Calculated properties

Compound  Space group  Method  Calculated least direct gap [eV]
orthorhombic Ba3Ag2AuP3  Cmcm, #63  HSE06 hybrid DFT  0.79